Calculated properties

monoclinic GePtS<sub>2</sub>Se<sub>2</sub> [P2/m] by rVV10 → volume 21.4 Å³ per atom
tetragonal Sr<sub>4</sub>NbSnTi<sub>2</sub>O<sub>12</sub> [I4/mmm] by MACE-MPA-0 (machine-learned potential) → volume 13.0 Å³ per atom
trigonal lutetium fluoride [P-3m1] by PET-OMat-S (machine-learned potential) → volume 13.8 Å³ per atom
cubic Ag<sub>3</sub>Ir [Pm-3m] by LAK → volume 17.9 Å³ per atom
orthorhombic ordered Cd<sub>0.5</sub>Zn<sub>0.5</sub>O [Pmn2<sub>1</sub>] by GGA-PBEsol → volume 13.7 Å³ per atom
rhombohedral Hg<sub>2</sub>AsI [R3m] by GGA-PBEsol → volume 33.4 Å³ per atom
monoclinic ordered Sb<sub>2</sub>Se<sub>1.25</sub>S<sub>1.75</sub> [Pm] by PBE+D3(BJ) → volume 24.7 Å³ per atom
trigonal WVC [P3m1] by r²SCAN → volume 11.6 Å³ per atom
hexagonal NaSrP [P-62m] by SevenNet-0 (machine-learned potential) → volume 25.6 Å³ per atom
tetragonal HfZr<sub>2</sub>N<sub>3</sub> [I4/mmm] by rev-vdW-DF2 → volume 11.9 Å³ per atom
monoclinic ordered Sn<sub>0.5</sub>Ge<sub>0.5</sub>O<sub>2</sub> [P2<sub>1</sub>/c] by r²SCAN → volume 9.8 Å³ per atom
HfSn3Zr4S16 [C2/m] by rev-vdW-DF2 → volume 22.8 Å³ per atom